Simulation summary

cyclo[CH2CH2CH2CH2CH2]* + * → cyclo[CH2CH2CH2CH2CH]* + H* over Ir(100) by rev-vdW-DF2 (remark: this method missed its lab check) => barrier height from the adsorbed reactant to the transition state 0.39 eV, E_TS relative to the gas-phase reactant -0.30 eV
monoclinic HfO2 (P21/c), Sn on Hf's site next to Ta on Hf's site, charge -1, atom: Ta with 7 O at 1.90 to 2.19 Å, part of the defect by r2SCAN ΔSCF (remark: such values missed their lab check, which had only other elements; the frozen core may make Ta's shifts 10 to 20% too large) => initial-state term of ΔE_B(Ta 4f) (reference: Ta on the Hf site, defect charge +1) -0.84 eV